Calculated properties

crystal & symmetry & case & functional & remark & result \\
\hline
Sn2Ge5Se3Te4 & No. 1 & neutral V_Sn (next to 2 Se and 4 Te), supercell of 28 atoms & WC & - & calculated gap between the highest occupied and lowest unoccupied levels 0.000 eV \\
GeSi6C (11-20) surface & No. 160 & 5.5 Å thick layer & BLYP & doubtful: it includes the strain energy of another functional's geometry & surface energy γ 1.0 J/m² \\
Zr2Ta2MoC5 & No. 12 & N_C (next to 6 Ta), 1 in every 15 substituted & r2SCAN & - & ΔE_sub -1.0 eV \\
BaCa3Pd & Pm-3m & neutral Ca vacancy, 35-atom cell, from the pure elements & PBEsol & - & energy of formation 1.2 eV \\
YScGe2 & No. 26 & neutral V_Ge (next to 2 Ge, 3 Sc and 4 Y), supercell size: 32 atoms, reference: pure elements & PBEsol & - & energy of formation 2.5 eV \\
Hf3ZrS2Se6 & No. 6 & 2D form, 1L nanosheet & r²SCAN+D3(BJ) & - & E_f -1.6 eV atom⁻¹ \\
ScFe6Ge4 (0001) surface & No. 166 & 19.6 Å thick layer & r2SCAN & not the ground state & magnetic moment 1.4 μ_B/atom \\
Zr3FeN & Cmcm & (110) surface, 9.3 Å film & r²SCAN+rVV10 & - & vacuum work function 3.2 eV \\
HfZrTi2Si8 & Pm & - & PBEsol & - & D(E) averaged from about 0.4 eV below to about 0.4 eV above E_F 0.276 states/eV per atom \\
Sr2RhCoSi2 & No. 115 & neutral V_Co, supercell size: 24 atoms, reference: pure elements & vdW-DF & doubtful: it includes the strain energy of another functional's geometry & energy of formation 1.9 eV \\
15R-SiC & R3m & Pb substituting for Si (site 5 of 5), 1 in 35 & r2SCAN & - & a-axis length 3.096 angstrom; length of lattice vector c 37.99 angstrom; mean distance between the dopant and its 4 nearest neighbours 2.160 angstrom; ΔV_atom/V_atom 1.716 % \\
Sn7Si5 & No. 6 & Ga_Si (site 4 of 5), 1 in every 10 substituted & LDA & - & calculated gap between the highest occupied and lowest unoccupied levels 0.000 eV \\
MgLaPt4Al2 & R-3m & (11-20) surface, 6.4 Å film & HSE06 & - & vacuum work function 4.0 eV \\
Pt5S5Se3Te2 & No. 156 & - & MS-PBEl & - & D(E) averaged from about 0.4 eV below to about 0.4 eV above E_F 0.251 states/eV per atom \\
BeZn3S4 & No. 121 & - & PET-OMat-S (machine-learned potential) & - & C44 53.15 GPa; ν (Hill average) 0.272; longitudinal sound speed in the polycrystalline material 5.870 km s⁻¹; v_t (polycrystal) 3.284 km s⁻¹; elastic Debye temperature θ_D 410.8 K \\
SnGeSSe & Pmmn & (100) surface, 4.0 Å film & HISS & - & calculated minimum direct band gap 2.260 eV \\
PtAg & R-3m & (10-11) surface, 9.6 Å film & PBEsol & - & vacuum work function 4.9 eV \\
Ga5Al2PAs6 & No. 119 & neutral P_i, supercell of 28 atoms & PBEsol & - & largest atomic shift in the host crystal 1.111 angstrom \\
Mg2ZrRh & P4mm & (110) surface, 6.9 Å film & PBEsol & - & D(E) averaged from about 0.2 eV below to about 0.2 eV above E_F 0.739 states/eV per atom \\
AgIn2Po3At & P1 & S substituting for At, 1 in 4 & HSE06 & - & calculated width of the largest electronic gap close to E_F 0.533 eV; calculated gap between the highest occupied and lowest unoccupied levels 0.000 eV \\
Cs2PtF6 (110) surface & No. 225 & 12.7 Å thick layer & vdW-DF-C09 & - & ionisation energy 6.5 eV \\
La3Rh9B2Ge & P-3m1 & neutral Rh vacancy (14-fold site), 30-atom cell & r²SCAN+rVV10+SOC & - & D(E) averaged from about 0.4 eV below to about 0.4 eV above E_F 0.475 states/eV per atom \\
Ti2Fe3Pt4 (001) surface & No. 12 & 15.3 Å thick layer & PBEsol+DMFT & - & largest long-lived d-shell local moment in the paramagnetic state 2.704 μ_B; maximum short-time (τ = 0) d-shell moment 2.838 μ_B \\
Ga2S2Te & - & Bi_Te in a sheet, 1 in every 12 substituted & rev-vdW-DF2 & doubtful: it includes the strain energy of another functional's geometry & ΔE_sub -0.1 eV \\
FeN2 & No. 58 & - & r2SCAN & - & a-axis length 3.814 angstrom; lattice constant b 4.601 angstrom; length of lattice vector c 2.570 angstrom; ρ 6.175 g/cm^3; mean nearest-neighbour distance 1.522 angstrom; closest atom–atom distance 1.317 angstrom \\
Ga3Al2BAs6 & C2 & - & PET-MAD-S 1.6 (machine-learned potential) & - & Hill shear modulus 49.25 GPa; aggregate Young's modulus Y (VRH) 120.9 GPa; ν (Hill average) 0.227; estimated Vickers hardness (empirical correlation) 7.437 GPa \\
Sc3Hf5N8 & No. 166 & neutral Hf_Sc, supercell size: 32 atoms, reference: pure elements & HSE06 & doubtful: it includes the strain energy of another functional's geometry & energy of formation 0.9 eV \\
La2YNi2B2N3 & I4/mmm & - & r2SCAN & - & volume per atom 13 Å3/atom \\
Sn3ZnO4 & No. 38 & 2D form, layer count 3 & optB86b-vdW+U & doubtful & ionisation energy 4.1 eV \\
HfSnO4 & Cmmm & Sb substituting for Sn, 1 in 8 & r2SCAN & - & a-axis length 6.791 angstrom; lattice constant b 6.839 angstrom; length of lattice vector c 3.210 angstrom; mean distance between the dopant and its 6 nearest neighbours 2.092 angstrom; ΔV_atom/V_atom 0.561 % \\
ScHfP2 & No. 141 & Y_Hf, 1 in every 8 substituted & MS-PBEl & - & D(E) averaged from about 0.4 eV below to about 0.4 eV above E_F 0.289 states/eV per atom \\
Ta2WTiC4 (100) surface & No. 119 & 4.4 Å thick layer & PBEsol & doubtful & D(E) averaged from about 0.2 eV below to about 0.2 eV above E_F 0.355 states/eV per atom \\